DFT results

compound & case & functional & remark & energy change on moving the solute from a substitutional site in bulk Ir to the most stable segregation site [eV] \\
\hline
Al at the fcc Ir Σ5 (310)[001] symmetric tilt GB & one impurity atom per 0.94 nm² & PBEsol & the same calculation in r2SCAN missed its lab check & -0.23 \\